Calculated properties

When B on the P site in zincblende InP (F-43m, cubic) (charge state 0, 2 unpaired spins) is calculated with PBEsol (remark: rough, as its electronic state depends on the k-points; sensitive to a small gap between the defect's levels), the on-site spring constant k_min of boron in the most compliant direction is 7.8 eV/Å², the middle eigenvalue of the on-site force-constant matrix of B is 7.8 eV/Å² and the largest eigenvalue of the on-site force-constant matrix of B is 10.9 eV/Å².